Relaxed structures from a DFT study of these cases:
- a 2-atom In cluster on bare GaAs(110)
- a single In adatom on bare GaAs(110)
- a 3-atom In cluster on bare GaAs(110)
- a 4-atom In cluster on bare GaAs(110)
- a 5-atom In cluster on bare GaAs(110)
- a 6-atom In cluster on bare GaAs(110)

They can include metastable forms and reference structures, such as a clean host or a free molecule. Learned potentials proposed many of the starting structures, and made any amorphous part.

A slab (As30Ga30In5, net moment 1 μB), relaxed in rev-vdW-DF2 with the first 24 atoms held:
65
Lattice="11.9803 0 0 0 11.2952 0 0 0 27" pbc="T T F"
As 1.997 1.584 2
As 5.99 1.584 2
As 9.984 1.584 2
As 1.997 7.231 2
As 5.99 7.231 2
As 9.984 7.231 2
Ga 0 0.396 2.671
Ga 3.993 0.396 2.671
Ga 7.987 0.396 2.671
Ga 0 6.044 2.671
Ga 3.993 6.044 2.671
Ga 7.987 6.044 2.671
Ga 1.997 2.787 4.159
Ga 5.99 2.787 4.159
Ga 9.984 2.787 4.159
As 0 4.21 4.238
As 3.993 4.21 4.238
As 7.987 4.21 4.238
Ga 1.997 8.434 4.159
Ga 5.99 8.434 4.159
Ga 9.984 8.434 4.159
As 0 9.858 4.238
As 3.993 9.858 4.238
As 7.987 9.858 4.238
Ga -0.001 5.671 6.245
As 2.001 1.429 6.257
As 9.98 1.43 6.259
As 5.99 1.452 6.297
Ga 4.025 5.609 6.295
Ga 7.955 5.608 6.296
As 2.026 7.066 6.252
As 5.99 7.107 6.298
As 9.954 7.066 6.252
Ga 0 11.281 6.285
Ga 4.008 11.281 6.286
Ga 7.973 11.281 6.286
Ga 1.941 2.797 8.322
Ga 10.042 2.796 8.326
As 4.013 4.173 8.34
As 7.97 4.171 8.34
As 0.001 4.312 8.278
Ga 2.017 8.415 8.324
Ga 9.963 8.416 8.324
As 0 9.825 8.282
As 3.974 9.94 8.345
As 8.005 9.939 8.343
Ga 5.99 8.504 8.386
Ga 5.991 2.649 8.505
Ga 4.077 6.024 9.929
Ga 7.904 6.022 9.929
Ga 0.001 11.271 10.264
Ga 4.032 0.131 10.371
Ga 7.947 0.127 10.37
Ga 0.003 5.7 10.353
As 1.93 1.564 10.471
As 10.05 1.562 10.478
As 2.009 7.19 10.527
As 9.974 7.188 10.526
As 5.992 7.326 10.637
As 5.992 1.572 10.755
In 0.011 3.336 11.885
In 2.469 9.745 11.897
In 9.501 9.734 11.896
In 11.941 0.58 13.205
In 11.979 8.787 13.259

A slab (As30Ga30In6), relaxed in r2SCAN+rVV10 with the first 24 atoms held:
66
Lattice="11.9803 0 0 0 11.2952 0 0 0 27" pbc="T T F"
As 1.997 1.584 2
As 5.99 1.584 2
As 9.984 1.584 2
As 1.997 7.231 2
As 5.99 7.231 2
As 9.984 7.231 2
Ga 0 0.396 2.671
Ga 3.993 0.396 2.671
Ga 7.987 0.396 2.671
Ga 0 6.044 2.671
Ga 3.993 6.044 2.671
Ga 7.987 6.044 2.671
Ga 1.997 2.787 4.159
Ga 5.99 2.787 4.159
Ga 9.984 2.787 4.159
As 0 4.21 4.238
As 3.993 4.21 4.238
As 7.987 4.21 4.238
Ga 1.997 8.434 4.159
Ga 5.99 8.434 4.159
Ga 9.984 8.434 4.159
As 0 9.858 4.238
As 3.993 9.858 4.238
As 7.987 9.858 4.238
Ga 3.978 0.032 6.209
Ga 8.028 0.005 6.225
As 1.964 1.428 6.236
As 6.004 1.392 6.199
As 10.008 1.441 6.243
Ga 3.984 5.638 6.244
Ga 7.998 5.638 6.239
As 1.987 7.069 6.221
As 5.987 7.059 6.201
As 9.988 7.073 6.244
Ga 11.97 5.631 6.259
Ga 11.963 11.259 6.265
Ga 5.98 8.552 8.134
As 4.011 4.199 8.211
As 7.98 4.162 8.181
Ga 2.053 8.459 8.24
As 8.012 9.899 8.215
As 3.983 9.969 8.223
Ga 5.976 2.701 8.252
Ga 1.973 2.843 8.253
Ga 9.994 2.771 8.332
As 11.953 4.296 8.299
Ga 9.957 8.383 8.332
As 11.977 9.844 8.309
Ga 11.888 0.419 9.867
Ga 7.989 5.657 10.105
Ga 8.062 0.032 10.222
Ga 4.025 5.614 10.211
As 5.986 7.176 10.174
Ga 3.935 0.039 10.316
As 2.085 7.19 10.331
As 5.998 1.422 10.41
As 1.975 1.579 10.409
Ga 0.035 5.678 10.4
As 9.928 1.599 10.532
As 9.916 7.1 10.485
In 6.32 4.002 11.495
In 3.799 8.936 11.697
In 8.039 8.929 11.741
In 1.617 4.018 11.862
In 4.031 5.068 13.114
In 5.897 7.451 13.094

A slab (As30Ga30In6), relaxed in r2SCAN+rVV10 with the first 24 atoms held:
66
Lattice="11.9803 0 0 0 11.2952 0 0 0 27" pbc="T T F"
As 1.997 1.584 2
As 5.99 1.584 2
As 9.984 1.584 2
As 1.997 7.231 2
As 5.99 7.231 2
As 9.984 7.231 2
Ga 0 0.396 2.671
Ga 3.993 0.396 2.671
Ga 7.987 0.396 2.671
Ga 0 6.044 2.671
Ga 3.993 6.044 2.671
Ga 7.987 6.044 2.671
Ga 1.997 2.787 4.159
Ga 5.99 2.787 4.159
Ga 9.984 2.787 4.159
As 0 4.21 4.238
As 3.993 4.21 4.238
As 7.987 4.21 4.238
Ga 1.997 8.434 4.159
Ga 5.99 8.434 4.159
Ga 9.984 8.434 4.159
As 0 9.858 4.238
As 3.993 9.858 4.238
As 7.987 9.858 4.238
Ga 0.011 0.001 6.229
Ga 7.978 0.002 6.228
As 2.019 1.424 6.232
As 5.968 1.423 6.23
As 9.985 1.401 6.203
Ga 0.02 5.65 6.221
Ga 7.968 5.65 6.221
As 9.984 7.039 6.186
Ga 3.993 5.625 6.276
As 2.017 7.091 6.253
As 5.97 7.089 6.253
Ga 3.993 11.269 6.265
As 8.018 4.205 8.163
As 11.949 4.207 8.165
Ga 9.981 8.429 8.18
As 8.021 9.893 8.204
As 11.942 9.894 8.206
Ga 9.984 2.717 8.264
Ga 1.948 2.803 8.267
Ga 6.037 2.805 8.262
Ga 1.944 8.47 8.306
Ga 6.039 8.47 8.305
As 3.992 4.248 8.359
As 3.992 9.925 8.354
Ga 3.992 0.477 10.004
Ga 3.993 6.135 9.964
Ga 0.056 5.55 10.209
Ga 7.923 5.547 10.207
As 9.979 6.984 10.187
Ga 8.046 11.137 10.334
Ga 11.924 11.139 10.335
As 1.817 1.502 10.407
As 6.17 1.5 10.399
As 9.985 1.502 10.434
As 1.869 7.223 10.451
As 6.114 7.226 10.453
In 0.115 3.282 11.773
In 7.859 3.277 11.776
In 8.159 8.875 11.925
In 11.82 8.877 11.924
In 9.992 6.961 13.157
In 9.978 3.938 13.631

A slab (As30Ga30In6), relaxed in r2SCAN+rVV10 with the first 24 atoms held:
66
Lattice="11.9803 0 0 0 11.2952 0 0 0 27" pbc="T T F"
As 1.997 1.584 2
As 5.99 1.584 2
As 9.984 1.584 2
As 1.997 7.231 2
As 5.99 7.231 2
As 9.984 7.231 2
Ga 0 0.396 2.671
Ga 3.993 0.396 2.671
Ga 7.987 0.396 2.671
Ga 0 6.044 2.671
Ga 3.993 6.044 2.671
Ga 7.987 6.044 2.671
Ga 1.997 2.787 4.159
Ga 5.99 2.787 4.159
Ga 9.984 2.787 4.159
As 0 4.21 4.238
As 3.993 4.21 4.238
As 7.987 4.21 4.238
Ga 1.997 8.434 4.159
Ga 5.99 8.434 4.159
Ga 9.984 8.434 4.159
As 0 9.858 4.238
As 3.993 9.858 4.238
As 7.987 9.858 4.238
Ga 7.987 0.017 6.207
As 1.99 1.433 6.243
As 5.967 1.393 6.192
As 10.007 1.401 6.204
Ga 7.989 5.649 6.248
Ga 0.015 5.653 6.239
Ga 3.99 5.656 6.237
As 5.995 7.082 6.238
As 9.989 7.074 6.211
As 1.999 7.088 6.253
Ga 0.025 11.258 6.255
Ga 3.962 11.257 6.258
Ga 6.015 2.785 8.187
Ga 10.001 2.816 8.195
As 4.007 4.23 8.213
As 7.997 4.215 8.22
Ga 9.918 8.469 8.226
As 7.982 9.965 8.21
Ga 1.979 2.86 8.266
As 11.962 4.3 8.254
Ga 6.048 8.461 8.287
As 0.015 9.818 8.273
As 3.968 9.789 8.264
Ga 1.982 8.293 8.423
Ga 0.104 0.398 9.788
Ga 3.922 0.359 9.768
Ga 3.922 5.695 10.189
Ga 8.116 0.003 10.299
As 6.024 1.443 10.299
As 10.042 1.568 10.342
Ga 8.038 5.517 10.313
Ga 0.005 5.752 10.293
As 6.008 7.032 10.292
As 9.902 7.208 10.309
As 2.032 1.651 10.469
As 1.998 7.129 10.611
In 5.298 3.73 11.596
In 10.468 3.998 11.703
In 8.4 9.066 11.778
In 7.95 4.061 12.999
In 6.926 7.003 12.963
In 5.329 4.785 14.397

A slab (As30Ga30In6), relaxed in PBEsol with the first 24 atoms held:
66
Lattice="11.9803 0 0 0 11.2952 0 0 0 27" pbc="T T F"
As 1.997 1.584 2
As 5.99 1.584 2
As 9.984 1.584 2
As 1.997 7.231 2
As 5.99 7.231 2
As 9.984 7.231 2
Ga 0 0.396 2.671
Ga 3.993 0.396 2.671
Ga 7.987 0.396 2.671
Ga 0 6.044 2.671
Ga 3.993 6.044 2.671
Ga 7.987 6.044 2.671
Ga 1.997 2.787 4.159
Ga 5.99 2.787 4.159
Ga 9.984 2.787 4.159
As 0 4.21 4.238
As 3.993 4.21 4.238
As 7.987 4.21 4.238
Ga 1.997 8.434 4.159
Ga 5.99 8.434 4.159
Ga 9.984 8.434 4.159
As 0 9.858 4.238
As 3.993 9.858 4.238
As 7.987 9.858 4.238
Ga 3.981 0.038 6.209
Ga 8.031 0.015 6.222
As 1.964 1.435 6.243
As 6.005 1.405 6.211
As 10.014 1.451 6.246
Ga 3.983 5.636 6.249
Ga 8.001 5.638 6.243
As 1.988 7.074 6.226
As 5.989 7.059 6.203
As 9.989 7.08 6.248
Ga 11.97 5.634 6.259
Ga 11.966 11.259 6.268
Ga 5.98 8.554 8.14
As 4.007 4.208 8.228
As 7.98 4.171 8.199
As 8.012 9.906 8.22
As 3.982 9.972 8.234
Ga 5.975 2.709 8.278
Ga 1.968 2.845 8.271
Ga 9.998 2.778 8.337
As 11.952 4.309 8.311
Ga 9.954 8.382 8.345
Ga 2.055 8.454 8.257
As 11.978 9.841 8.312
Ga 11.885 0.431 9.856
Ga 7.994 5.658 10.136
Ga 8.059 0.073 10.2
Ga 4.01 5.624 10.233
As 5.986 7.176 10.19
Ga 3.938 0.057 10.315
As 5.995 1.446 10.446
As 1.971 1.586 10.431
Ga 0.03 5.691 10.413
As 2.081 7.21 10.371
As 9.932 1.622 10.547
As 9.913 7.117 10.508
In 6.252 4.052 11.507
In 3.855 8.943 11.679
In 8.027 8.954 11.697
In 1.66 4.046 11.844
In 5.936 7.463 13.101
In 3.998 5.175 13.155

A slab (As30Ga30In6), relaxed in rev-vdW-DF2 with the first 24 atoms held:
66
Lattice="11.9803 0 0 0 11.2952 0 0 0 27" pbc="T T F"
As 1.997 1.584 2
As 5.99 1.584 2
As 9.984 1.584 2
As 1.997 7.231 2
As 5.99 7.231 2
As 9.984 7.231 2
Ga 0 0.396 2.671
Ga 3.993 0.396 2.671
Ga 7.987 0.396 2.671
Ga 0 6.044 2.671
Ga 3.993 6.044 2.671
Ga 7.987 6.044 2.671
Ga 1.997 2.787 4.159
Ga 5.99 2.787 4.159
Ga 9.984 2.787 4.159
As 0 4.21 4.238
As 3.993 4.21 4.238
As 7.987 4.21 4.238
Ga 1.997 8.434 4.159
Ga 5.99 8.434 4.159
Ga 9.984 8.434 4.159
As 0 9.858 4.238
As 3.993 9.858 4.238
As 7.987 9.858 4.238
As 5.988 7.065 6.244
Ga 3.981 0.02 6.255
Ga 8.024 0.004 6.263
As 1.97 1.443 6.281
As 6.001 1.416 6.253
As 10.01 1.456 6.285
Ga 3.985 5.618 6.297
Ga 7.997 5.625 6.282
Ga 11.974 5.622 6.298
As 1.992 7.077 6.262
As 9.987 7.082 6.281
Ga 11.969 11.253 6.303
Ga 5.977 8.524 8.235
As 4.006 4.226 8.329
As 7.972 4.184 8.28
Ga 2.059 8.419 8.344
As 8.011 9.904 8.296
As 3.981 9.963 8.31
Ga 5.963 2.702 8.362
Ga 1.977 2.828 8.352
Ga 9.997 2.776 8.409
As 11.958 4.307 8.376
Ga 9.962 8.371 8.41
As 0.005 9.836 8.369
Ga 11.892 0.395 9.979
Ga 8.007 5.685 10.237
Ga 8.059 0.115 10.268
As 5.979 7.204 10.348
Ga 3.942 0.021 10.431
Ga 4.007 5.604 10.407
As 1.98 1.571 10.546
Ga 0.015 5.668 10.521
As 2.06 7.208 10.503
As 5.982 1.457 10.567
As 9.939 7.145 10.618
As 9.947 1.644 10.663
In 6.311 4.06 11.727
In 3.82 8.932 11.91
In 8.083 9.009 11.883
In 1.572 3.995 12.063
In 5.979 7.449 13.346
In 3.965 5.117 13.42

A slab (As30Ga30In6), relaxed in PBEsol with the first 24 atoms held:
66
Lattice="11.9803 0 0 0 11.2952 0 0 0 27" pbc="T T F"
As 1.997 1.584 2
As 5.99 1.584 2
As 9.984 1.584 2
As 1.997 7.231 2
As 5.99 7.231 2
As 9.984 7.231 2
Ga 0 0.396 2.671
Ga 3.993 0.396 2.671
Ga 7.987 0.396 2.671
Ga 0 6.044 2.671
Ga 3.993 6.044 2.671
Ga 7.987 6.044 2.671
Ga 1.997 2.787 4.159
Ga 5.99 2.787 4.159
Ga 9.984 2.787 4.159
As 0 4.21 4.238
As 3.993 4.21 4.238
As 7.987 4.21 4.238
Ga 1.997 8.434 4.159
Ga 5.99 8.434 4.159
Ga 9.984 8.434 4.159
As 0 9.858 4.238
As 3.993 9.858 4.238
As 7.987 9.858 4.238
Ga 0.015 0.009 6.226
Ga 7.972 0.009 6.226
As 2.023 1.433 6.237
As 5.963 1.434 6.237
As 9.983 1.408 6.21
Ga 0.025 5.65 6.226
Ga 7.962 5.65 6.227
As 9.984 7.036 6.185
Ga 3.994 5.626 6.281
As 2.019 7.097 6.26
As 5.968 7.097 6.26
Ga 3.993 11.269 6.269
As 8.021 4.213 8.186
As 11.948 4.212 8.185
Ga 9.984 8.437 8.174
As 8.023 9.902 8.21
As 11.945 9.902 8.21
Ga 9.984 2.715 8.283
Ga 1.952 2.807 8.281
Ga 6.036 2.807 8.282
Ga 1.946 8.468 8.323
Ga 6.042 8.468 8.323
As 3.995 4.259 8.374
As 3.994 9.926 8.363
Ga 3.994 0.497 10
Ga 3.995 6.162 9.972
Ga 0.069 5.557 10.235
Ga 7.918 5.556 10.237
As 9.983 6.982 10.175
Ga 8.055 11.144 10.343
Ga 11.915 11.146 10.341
As 1.806 1.51 10.42
As 6.184 1.507 10.421
As 9.985 1.524 10.472
As 1.863 7.251 10.488
As 6.125 7.251 10.489
In 0.116 3.275 11.782
In 7.871 3.273 11.782
In 8.211 8.858 11.897
In 11.762 8.858 11.891
In 9.987 6.882 13.124
In 9.984 3.873 13.657

A slab (As30Ga30In6), relaxed in rev-vdW-DF2 with the first 24 atoms held:
66
Lattice="11.9803 0 0 0 11.2952 0 0 0 27" pbc="T T F"
As 1.997 1.584 2
As 5.99 1.584 2
As 9.984 1.584 2
As 1.997 7.231 2
As 5.99 7.231 2
As 9.984 7.231 2
Ga 0 0.396 2.671
Ga 3.993 0.396 2.671
Ga 7.987 0.396 2.671
Ga 0 6.044 2.671
Ga 3.993 6.044 2.671
Ga 7.987 6.044 2.671
Ga 1.997 2.787 4.159
Ga 5.99 2.787 4.159
Ga 9.984 2.787 4.159
As 0 4.21 4.238
As 3.993 4.21 4.238
As 7.987 4.21 4.238
Ga 1.997 8.434 4.159
Ga 5.99 8.434 4.159
Ga 9.984 8.434 4.159
As 0 9.858 4.238
As 3.993 9.858 4.238
As 7.987 9.858 4.238
As 9.983 7.04 6.228
As 2.01 1.429 6.263
As 5.977 1.429 6.263
As 9.984 1.424 6.266
Ga 0.031 5.645 6.26
Ga 3.993 5.614 6.317
Ga 7.955 5.645 6.26
As 2.02 7.107 6.294
As 5.967 7.107 6.294
Ga 0.003 11.276 6.286
Ga 3.993 11.266 6.296
Ga 7.984 11.276 6.286
Ga 9.983 8.454 8.23
As 7.995 4.219 8.259
As 11.972 4.219 8.259
As 8.022 9.927 8.339
As 11.945 9.927 8.339
Ga 1.957 2.749 8.363
Ga 6.029 2.749 8.363
Ga 9.983 2.749 8.373
As 3.993 4.221 8.411
Ga 1.946 8.478 8.383
Ga 6.041 8.478 8.383
As 3.993 9.927 8.398
Ga 3.994 6.094 10.048
Ga 3.992 0.454 10.107
Ga 0.113 5.678 10.243
Ga 7.874 5.68 10.242
As 9.984 7.033 10.352
As 1.823 1.483 10.532
As 6.161 1.482 10.532
As 9.983 1.509 10.551
As 1.933 7.308 10.603
As 6.054 7.308 10.604
Ga 8.058 11.078 10.586
Ga 11.907 11.078 10.586
In 0.281 3.427 11.891
In 7.701 3.428 11.89
In 8.249 8.812 12.303
In 11.718 8.812 12.303
In 9.984 6.318 13.254
In 9.981 2.422 13.435
